[DFT (r2SCAN)] MoRu₃ (Pmm2, no. 25), uniaxially strained by +2% along [010], zero transverse strain: average nearest-neighbor distance = 2.697 Å, shortest Ru–neighbor distance in the first coordination shell = 2.691 Å, maximum distance from Ru to its first-shell neighbors = 2.769 Å
[MACE-MPA-0 (machine-learned potential)] pyrochlore Lu₂Pt₂O₇: cell volume per atom = 12 Å3/atom
[DFT (r2SCAN)] NpAs2 (Cmce): magnetization M = 1.2 μB/atom
[rVV10] C₁₁H₈BrN₃O (P1̄, no. 2) (remark: doubtful): average electron effective mass = 3.00 m_0
[DFT (PBEsol)] infinite-layer YNiO₂ (remark: doubtful): magnetization M = 0.0 μB/atom
[DFT (LDA)] GaSCl (Amm2, no. 38), biaxial ε∥ = -0.75%, (001) plane (remark: doubtful: it relaxed to a cell whose proportions differ from the given one's by over 8%): cell volume per atom = 23 Å3/atom
[DFT (PBEsol)] YAu2GaAl (P4/nmm), +1.6% biaxial strain in the (001) plane: density of electronic states g(E) within roughly 0.2 eV on either side of the Fermi level = 0.474 states/eV per atom, average in-plane stress (tensile positive) = 1.378 GPa
[hybrid DFT (HSE06)] MgCdS₂ (P3m1, no. 156), under biaxial strain of +2% in the (101̄0) plane, other dimensions fixed: computed band gap Eg = 2.8 eV
[DFT (r2SCAN)] Lu₈AsPS₄ (Amm2, no. 38): crystal density = 9.122 g/cm3, average nearest-neighbor distance = 2.631 Å, cell length a = 12.87 Å, lattice parameter b = 3.759 Å, c-axis lattice parameter = 12.29 Å, first-shell ⟨d⟩ at the Lu site = 2.735 Å
[DFT (PBEsol)] Ge3Si3N8 (R3): average electron effective mass = 0.35 m_0
[hybrid DFT (HSE06)] SrMgLi₂Ga₂ (P3̄m1, no. 164): computed band gap Eg = 0.0 eV
[r2SCAN+D3(BJ)] SbS2 (C2/m): hole effective mass (harmonic mean over directions) = 0.499 m_0